Calculated properties

the gas-phase protolysis Al(CH3)3 + (CH3)3CNH2 → Al((CH3)3CNH)(CH3)2 + CH4 by PW6B95-D3(BJ)//ωB97X-D3(BJ) => ΔH of reaction at 298 K -101.1 kJ mol⁻¹